Relaxed structures from a DFT study of AlH3(N(CH3)3) adsorbed on Al/Ni-terminated NiAl(110) precovered with 2.4 dmap per nm²

They can include metastable forms and reference structures, such as a clean host or a free molecule. Learned potentials proposed many of the starting structures, and made any amorphous part.

A slab (Al57C23H60N5Ni56O4), relaxed in rev-vdW-DF2 with the first 56 atoms held:
205
Lattice="14.112 0 0 -4.704 11.6418 0 0 0 27.5" pbc="T T F"
Ni 0 0 6
Ni 7.056 0 6
Al 4.704 0.832 6
Al 11.76 0.832 6
Ni 2.352 1.663 6
Ni 9.408 1.663 6
Al 0 2.495 6
Al 7.056 2.495 6
Ni 4.704 3.326 6
Ni 11.76 3.326 6
Al 2.352 4.158 6
Al 9.408 4.158 6
Ni 0 4.989 6
Ni 7.056 4.989 6
Al -2.352 5.821 6
Al 4.704 5.821 6
Ni 2.352 6.652 6
Ni 9.408 6.652 6
Al 0 7.484 6
Al 7.056 7.484 6
Ni -2.352 8.316 6
Ni 4.704 8.316 6
Al 2.352 9.147 6
Al 9.408 9.147 6
Ni 0 9.979 6
Ni 7.056 9.979 6
Al -2.352 10.81 6
Al 4.704 10.81 6
Ni 3.528 0 8.037
Ni 10.584 0 8.037
Al 1.176 0.832 8.037
Al 8.232 0.832 8.037
Ni 5.88 1.663 8.037
Ni 12.936 1.663 8.037
Al 3.528 2.495 8.037
Al 10.584 2.495 8.037
Ni 1.176 3.326 8.037
Ni 8.232 3.326 8.037
Al -1.176 4.158 8.037
Al 5.88 4.158 8.037
Ni 3.528 4.989 8.037
Ni 10.584 4.989 8.037
Al 1.176 5.821 8.037
Al 8.232 5.821 8.037
Ni -1.176 6.652 8.037
Ni 5.88 6.652 8.037
Al 3.528 7.484 8.037
Al 10.584 7.484 8.037
Ni 1.176 8.316 8.037
Ni 8.232 8.316 8.037
Al -1.176 9.147 8.037
Al 5.88 9.147 8.037
Ni -3.528 9.979 8.037
Ni 3.528 9.979 8.037
Al 1.176 10.81 8.037
Al 8.232 10.81 8.037
Al 4.713 0.833 10.04
Al 11.79 0.846 10.008
Ni 9.414 1.645 10.034
Al 0.013 2.492 10.048
Al 7.062 2.506 10.049
Ni 11.765 3.327 10.022
Al 9.409 4.163 10.044
Ni -0.002 4.997 10.048
Al 4.698 5.807 10.042
Al 11.734 5.804 10.015
Al 7.07 7.477 10.04
Ni -2.343 8.313 10.04
Al 9.403 9.146 10.04
Ni 7.039 9.978 10.041
Al -2.358 10.819 10.047
Ni 0.022 0.01 10.065
Ni 7.107 0.007 10.059
Ni 2.361 1.669 10.107
Ni 4.68 3.311 10.07
Al 2.335 4.149 10.057
Ni 2.305 6.645 10.055
Ni 9.402 6.651 10.053
Al -0.008 7.484 10.083
Ni 4.71 8.341 10.093
Al 2.354 9.147 10.079
Ni -0.016 9.959 10.106
Al 4.71 10.806 10.088
Ni 7.073 5 10.164
Ni 3.514 0.022 11.935
Ni 10.668 0.105 11.902
Ni 5.885 1.709 11.942
Ni 8.293 3.298 11.932
Ni 3.508 4.925 11.948
Ni -1.253 6.556 11.909
Ni 5.881 6.693 11.904
Ni 12.963 1.659 11.959
Ni 1.17 3.294 11.974
Ni 10.551 4.987 11.978
Ni 1.228 8.247 12.007
Ni 8.236 8.274 11.969
Ni -3.531 9.977 11.953
Ni 3.499 10.016 12.022
Al 10.613 2.522 12.146
Al -1.182 4.117 12.139
Al 3.519 7.387 12.094
Al 10.6 7.486 12.112
Al 8.226 10.78 12.103
Al 1.176 10.877 12.088
Al 5.944 9.115 12.246
Al -1.222 9.167 12.238
Al 5.888 4.166 12.265
Al 1.159 0.804 12.437
Al 8.227 0.858 12.386
Al 1.141 5.77 12.392
Al 3.537 2.474 12.594
Al 8.293 5.852 12.633
O 0.02 8.951 13.61
O 6.909 4.979 13.704
O 4.801 9.442 13.661
H 5.714 11.179 14.297
O 3.498 2.545 14.387
H -4.011 10.119 14.577
N 8.182 0.702 14.655
H 6.581 2.088 14.719
H 8.94 2.646 14.738
N 0.949 6.033 14.699
C 5.067 10.373 14.714
H 8.307 11.58 14.666
H 6.086 0.39 14.763
N 0.923 0.544 14.822
H 2.159 4.288 14.811
H -1.16 5.839 14.788
H 3.029 5.82 14.836
H 10.45 7.76 14.83
H 1.986 7.855 14.787
H 8.8 8.418 14.762
H -2.349 10.633 14.849
H 10.175 1.392 14.929
H 13.253 1.687 14.857
H -0.248 4.323 14.931
H 10.77 5.373 14.923
C -0.074 8.402 14.925
H 2.936 10.328 14.865
N 8.909 6.334 15.009
H -1.057 7.899 15.025
H 3.587 0.608 15.079
C 6.841 1.101 15.128
C 6.827 4.996 15.144
C 13.617 0.699 15.181
C 9.148 1.673 15.203
H 4.788 4.253 15.19
C 2.131 5.312 15.202
C -0.26 5.384 15.225
C 1.06 7.421 15.207
C -3.384 10.811 15.155
C 3.755 10.986 15.195
H 4.963 6.031 15.297
H 7.008 7.106 15.321
C 9.439 7.674 15.259
C 3.203 1.606 15.382
H 1.259 2.508 15.464
H 7.301 4.07 15.523
H 9.431 4.34 15.463
C 9.853 5.346 15.532
H 6.772 9.281 15.464
C 1.688 1.509 15.639
C 5.391 5.068 15.615
C 7.585 6.219 15.626
H -0.616 10.364 15.694
C 5.818 9.676 15.841
C 0.026 9.52 15.966
H 1.06 9.893 16.035
H 6.832 1.125 16.234
H 5.226 8.836 16.242
H -3.502 10.623 16.244
H 13.492 0.575 16.276
H 9.051 1.737 16.303
H 2.135 5.305 16.313
H -0.288 5.463 16.332
H 1.188 7.353 16.308
H 3.732 11.052 16.302
H 9.496 7.878 16.35
H 4.936 2.224 16.546
H 10.087 5.559 16.597
H 1.511 1.246 16.706
C 3.872 2.011 16.701
H 5.349 5.004 16.715
H 7.658 6.21 16.735
H 6.027 10.379 16.664
H 11.295 3.63 16.917
H 11.644 1.878 16.976
H -0.275 9.155 16.961
H 3.403 2.924 17.104
H -1.125 3.06 17.103
C 11.935 2.861 17.366
H 3.778 1.211 17.453
H 9.021 3.555 18.465
H 9.716 0.922 18.676
N 11.758 2.872 18.837
H 11.417 4.957 18.918
H 12.387 0.867 19.049
H -0.976 4.475 19.124
H -0.41 2.081 19.214
Al 9.801 2.411 19.292
C 12.647 1.856 19.447
C 12.091 4.215 19.367
H 12.502 1.854 20.534
H 11.953 4.218 20.456
H 9.838 2.547 20.892

A slab (Al57C23H60N5Ni56O4), relaxed in rev-vdW-DF2 with the first 56 atoms held:
205
Lattice="14.112 0 0 -4.704 11.6418 0 0 0 27.5" pbc="T T F"
Ni 0 0 6
Ni 7.056 0 6
Al 4.704 0.832 6
Al 11.76 0.832 6
Ni 2.352 1.663 6
Ni 9.408 1.663 6
Al 0 2.495 6
Al 7.056 2.495 6
Ni 4.704 3.326 6
Ni 11.76 3.326 6
Al 2.352 4.158 6
Al 9.408 4.158 6
Ni 0 4.989 6
Ni 7.056 4.989 6
Al -2.352 5.821 6
Al 4.704 5.821 6
Ni 2.352 6.652 6
Ni 9.408 6.652 6
Al 0 7.484 6
Al 7.056 7.484 6
Ni -2.352 8.316 6
Ni 4.704 8.316 6
Al 2.352 9.147 6
Al 9.408 9.147 6
Ni 0 9.979 6
Ni 7.056 9.979 6
Al -2.352 10.81 6
Al 4.704 10.81 6
Ni 3.528 0 8.037
Ni 10.584 0 8.037
Al 1.176 0.832 8.037
Al 8.232 0.832 8.037
Ni 5.88 1.663 8.037
Ni 12.936 1.663 8.037
Al 3.528 2.495 8.037
Al 10.584 2.495 8.037
Ni 1.176 3.326 8.037
Ni 8.232 3.326 8.037
Al -1.176 4.158 8.037
Al 5.88 4.158 8.037
Ni 3.528 4.989 8.037
Ni 10.584 4.989 8.037
Al 1.176 5.821 8.037
Al 8.232 5.821 8.037
Ni -1.176 6.652 8.037
Ni 5.88 6.652 8.037
Al 3.528 7.484 8.037
Al 10.584 7.484 8.037
Ni 1.176 8.316 8.037
Ni 8.232 8.316 8.037
Al -1.176 9.147 8.037
Al 5.88 9.147 8.037
Ni -3.528 9.979 8.037
Ni 3.528 9.979 8.037
Al 1.176 10.81 8.037
Al 8.232 10.81 8.037
Ni 0.03 0.02 10.04
Ni 7.063 0.013 10.03
Al 11.772 0.83 10.008
Ni 9.397 1.657 10.036
Al 0.01 2.489 10.03
Al 7.064 2.497 10.029
Ni 11.785 3.308 9.998
Al 9.42 4.148 10.049
Al -2.336 5.812 10.025
Ni -2.367 8.312 10.031
Al 2.333 9.136 10.017
Al 9.416 9.161 10.03
Ni -0.03 9.97 10.009
Al -2.363 10.805 10.045
Al 4.691 0.824 10.081
Ni 2.355 1.646 10.119
Ni 4.662 3.303 10.113
Al 2.356 4.138 10.066
Ni 0.037 4.994 10.075
Ni 7.071 5.019 10.066
Al 4.708 5.824 10.09
Ni 9.443 6.656 10.14
Al -0.012 7.471 10.052
Al 7.074 7.484 10.05
Ni 7.03 9.971 10.062
Al 4.708 10.813 10.053
Ni 2.334 6.603 10.183
Ni 4.74 8.312 10.171
Ni 10.618 0.056 11.913
Ni 5.961 1.627 11.942
Ni 12.938 1.654 11.92
Ni 1.163 3.237 11.942
Ni 10.688 4.918 11.913
Ni 1.111 8.343 11.932
Ni 8.242 8.408 11.904
Ni 3.473 10.031 11.893
Ni 8.27 3.259 11.973
Ni 3.567 4.837 12.039
Ni -1.221 6.633 11.954
Ni -3.526 9.978 11.974
Ni -1.256 11.599 11.978
Al 10.609 2.491 12.136
Al -1.144 4.122 12.142
Al 5.978 4.065 12.085
Ni 6.035 6.609 12.063
Al 3.425 7.622 12.147
Al 1.121 10.801 12.115
Al 8.243 10.828 12.092
Al 8.329 5.737 12.204
Al -1.209 9.128 12.195
Al 10.594 7.488 12.274
Al 1.152 5.797 12.449
Al 5.875 9.191 12.437
Al 1.117 0.807 12.504
Al 8.272 0.8 12.463
Al 3.604 2.393 12.578
H 3.246 4.779 13.537
O 9.335 6.668 13.55
H 6.249 6.82 13.585
Al 4.593 5.994 13.809
H 3.615 7.378 13.94
O 1.2 5.808 14.238
O 5.797 9.299 14.245
H 5.966 11.362 14.244
O 3.784 2.428 14.383
H -0.748 6.486 14.546
H 3.496 10.074 14.467
H 12.753 0.713 14.619
N 8.282 0.516 14.689
H -0.754 2.381 14.653
N 0.746 0.897 14.777
H 6.449 1.577 14.778
H 10.674 5.039 14.786
H 0.716 8.337 14.781
H 1.583 11.447 14.781
H 3.288 0.484 14.855
C 5.57 10.536 14.888
H 9.512 10.55 14.866
H 10.109 1.554 14.995
H 8.648 2.566 15.047
H 1.499 2.837 15.017
C 9.194 6.591 14.991
C 13.496 1.378 15.078
C 0.2 6.298 15.106
H 8.427 8.602 15.063
H -2.857 10.748 15.078
C 4.059 10.798 15.083
C 6.89 0.644 15.158
H 8.208 6.127 15.17
C 3.181 1.51 15.268
C 9.064 1.588 15.332
H 10.196 8.459 15.318
C -3.832 11.181 15.33
C 1.683 1.835 15.439
H 5.423 3.586 15.387
H 6.823 4.715 15.407
H -0.831 9.819 15.382
C 9.218 8.004 15.54
C 10.263 5.666 15.597
H -0.469 4.338 15.694
N 4.91 5.601 15.747
C 0.642 7.664 15.655
H 3.212 4.348 15.832
C 5.865 4.464 15.881
H 6.354 7.155 15.927
H 11.102 6.282 15.998
H 1.672 7.594 16.072
H 7.393 10.388 16.061
H 3.776 10.633 16.145
H 13.345 1.406 16.177
H 11.199 3.327 16.206
C -0.095 5.254 16.175
H 2.907 6.053 16.248
C 6.32 10.556 16.22
H 6.875 0.627 16.265
H 4.692 7.621 16.333
H 9.025 1.481 16.432
C 3.61 5.222 16.361
C 5.435 6.817 16.421
C -0.523 9.645 16.424
H -3.971 11.193 16.43
H 1.412 1.865 16.516
H 4.935 1.398 16.564
C 3.854 1.548 16.643
N 9.719 4.762 16.619
H 9.078 8.018 16.632
N -0.284 8.23 16.642
H 0.38 10.269 16.626
H 0.814 4.991 16.742
H 6.19 11.517 16.743
H -0.86 5.615 16.876
H 5.941 9.757 16.879
H 6.034 4.252 16.951
H 3.673 2.513 17.142
C 10.746 3.833 17.071
H -1.327 9.994 17.093
H 3.442 0.758 17.289
H 3.763 4.992 17.43
H 8.309 6.092 17.461
H 5.627 6.593 17.485
H 11.56 4.338 17.635
H 10.298 3.075 17.732
C 9.155 5.461 17.764
C 0.152 8.001 18.009
H 0.298 6.93 18.199
H 1.116 8.522 18.232
H 9.902 6.109 18.282
H 8.782 4.723 18.491
H -0.607 8.375 18.714

A slab (Al57C23H60N5Ni56O4), relaxed in rev-vdW-DF2 with the first 56 atoms held:
205
Lattice="14.112 0 0 -4.704 11.6418 0 0 0 27.5" pbc="T T F"
Ni 0 0 6
Ni 7.056 0 6
Al 4.704 0.832 6
Al 11.76 0.832 6
Ni 2.352 1.663 6
Ni 9.408 1.663 6
Al 0 2.495 6
Al 7.056 2.495 6
Ni 4.704 3.326 6
Ni 11.76 3.326 6
Al 2.352 4.158 6
Al 9.408 4.158 6
Ni 0 4.989 6
Ni 7.056 4.989 6
Al -2.352 5.821 6
Al 4.704 5.821 6
Ni 2.352 6.652 6
Ni 9.408 6.652 6
Al 0 7.484 6
Al 7.056 7.484 6
Ni -2.352 8.316 6
Ni 4.704 8.316 6
Al 2.352 9.147 6
Al 9.408 9.147 6
Ni 0 9.979 6
Ni 7.056 9.979 6
Al -2.352 10.81 6
Al 4.704 10.81 6
Ni 3.528 0 8.037
Ni 10.584 0 8.037
Al 1.176 0.832 8.037
Al 8.232 0.832 8.037
Ni 5.88 1.663 8.037
Ni 12.936 1.663 8.037
Al 3.528 2.495 8.037
Al 10.584 2.495 8.037
Ni 1.176 3.326 8.037
Ni 8.232 3.326 8.037
Al -1.176 4.158 8.037
Al 5.88 4.158 8.037
Ni 3.528 4.989 8.037
Ni 10.584 4.989 8.037
Al 1.176 5.821 8.037
Al 8.232 5.821 8.037
Ni -1.176 6.652 8.037
Ni 5.88 6.652 8.037
Al 3.528 7.484 8.037
Al 10.584 7.484 8.037
Ni 1.176 8.316 8.037
Ni 8.232 8.316 8.037
Al -1.176 9.147 8.037
Al 5.88 9.147 8.037
Ni -3.528 9.979 8.037
Ni 3.528 9.979 8.037
Al 1.176 10.81 8.037
Al 8.232 10.81 8.037
Ni 2.363 1.645 10.05
Ni 4.692 3.316 10.043
Al 2.353 4.135 10.038
Al 9.404 4.164 10.041
Ni 7.048 5.009 10.043
Al -2.336 5.822 10.044
Ni 2.344 6.634 10.029
Ni 9.417 6.663 10.007
Al 2.326 9.139 9.992
Ni -0.025 9.981 10.023
Ni 9.399 11.632 10.035
Ni 7.064 0.026 10.058
Al 4.696 0.829 10.058
Al 11.782 0.84 10.069
Al -0.008 2.475 10.055
Al 7.054 2.509 10.052
Ni 11.747 3.328 10.062
Ni 0.013 4.979 10.114
Al 4.7 5.82 10.074
Al -0.003 7.476 10.061
Al 7.057 7.502 10.064
Ni -2.35 8.307 10.065
Ni 4.692 8.318 10.105
Al 9.413 9.16 10.064
Ni 7.079 9.994 10.059
Al -2.371 10.803 10.063
Al 4.726 10.834 10.104
Ni 9.44 1.673 10.172
Ni 1.214 3.262 11.938
Ni 8.233 3.36 11.946
Ni 10.595 5.006 11.929
Ni 1.195 8.352 11.938
Ni 3.381 9.957 11.859
Ni 3.499 0.012 11.983
Ni 10.777 0.006 12.012
Ni 12.943 1.635 12.019
Ni 5.851 1.681 11.968
Ni 3.49 4.938 11.963
Ni 5.96 6.573 11.968
Ni -1.263 6.76 11.975
Ni 8.242 8.368 11.977
Ni -3.572 9.995 12.01
Al 1.114 10.843 12.139
Al 1.15 0.808 12.173
Al 8.177 0.868 12.235
Al -1.137 4.139 12.176
Al 5.877 4.136 12.2
Al 1.222 5.8 12.196
Al 8.277 5.839 12.157
Al 3.49 7.458 12.174
Al 10.538 7.513 12.19
Al -1.199 9.2 12.173
Al 5.887 9.155 12.174
Al 3.533 2.487 12.357
Al 10.606 2.553 12.414
Al 8.28 10.753 12.92
O -0.247 5.575 13.439
O 4.867 8.003 13.414
O 8.932 0.39 13.788
H 3.693 2.464 14.559
N 10.482 2.687 14.63
H 8.408 2.937 14.565
H 11.684 4.417 14.581
H 9.942 4.717 14.621
O 8.061 10.617 14.686
H 12.492 2.109 14.815
C -0.333 5.794 14.871
H 1.544 6.81 14.907
H 6.777 7.214 14.95
C 4.775 7.948 14.87
H 2.032 9.029 14.856
H 4.203 10.008 14.922
H 11.359 0.777 14.968
H 6.665 1.152 14.956
C 10.741 4.078 15.019
N 0.079 8.28 14.978
H 8.841 8.304 15.046
C 8.795 0.89 15.103
H 1.383 2.276 15.135
H -1.39 6.009 15.093
H 3.76 7.579 15.095
H 0.756 10.25 15.1
H 1.403 0.508 15.203
C 11.513 1.828 15.23
C 9.139 2.362 15.163
H -0.397 3.656 15.187
H 7.544 5.064 15.247
H -2.002 7.963 15.153
H 5.934 9.744 15.218
H 3.409 5.589 15.271
N 5.518 5.585 15.256
C 0.533 6.953 15.331
H -1.474 9.643 15.3
H 1.2 4.395 15.402
H 10.209 6.667 15.447
C 5.811 6.995 15.434
C 1.087 9.243 15.376
C 4.924 9.349 15.419
H -0.57 11.583 15.399
C 7.391 0.684 15.644
H 6.421 3.722 15.613
C 0.123 4.536 15.581
C -1.214 8.607 15.558
H 2.458 11.258 15.713
H 9.498 0.331 15.751
C 1.27 1.418 15.805
Al 4.067 1.468 15.806
C 6.618 4.79 15.776
H 9.796 10.584 15.824
H 4.18 4.115 15.864
C 4.255 5.206 15.862
C 8.738 10.264 15.872
H 10.787 4.154 16.122
C 8.795 8.737 16.059
H 9.084 2.703 16.217
H 0.266 1.418 16.255
H 11.509 1.956 16.33
H 0.636 6.87 16.445
C 10.139 6.829 16.533
H 5.92 7.224 16.525
H 7.858 8.38 16.541
H 1.26 9.224 16.481
H 4.74 9.358 16.506
H 7.274 1.132 16.642
H -0.061 4.608 16.664
H -1.209 8.508 16.67
N 9.968 8.246 16.791
N 2.321 1.46 16.851
H 5.037 2.076 16.935
H 6.776 4.952 16.87
H 4.165 5.572 16.914
H 9.297 6.209 16.921
H 12.804 0.395 16.988
H 11.069 6.471 17.004
H 6.966 10.674 17.042
H 2.274 3.564 17.092
C 8.032 10.945 17.052
H -2.389 10.994 17.078
C 2.257 0.251 17.705
C 2.179 2.66 17.703
H 8.447 10.638 18.021
H 1.193 2.66 18.201
C 9.939 8.483 18.226
H 1.312 0.241 18.275
H 3.104 0.258 18.405
H 2.976 2.659 18.458
H 10.018 9.552 18.457
H 10.802 7.981 18.689
H 9.012 8.09 18.708
